First-principles data

Q: What does r²SCAN+rVV10 give for a Si$_{\mathrm{Se}}$ center in 2H-WSe$_{2}$ (P6$_{3}$/mmc)?
A: The nearest-neighbour Si–W distance, charge state 0 is 2.40 Å and the displacement of Si from the lattice site in charge state 0 is 0.27 Å.